{"formula": "trigonal H1 N1 Pb2", "sg": "P-3m1", "xc": "PET-MAD-S 1.6 (machine-learned potential)", "bulk modulus [GPa]": 48}
{"formula": "cubic F6 He2 Sr1 Ti1", "sg": "Fm-3m", "xc": "DFT (LDA)", "static permittivity": 5.9}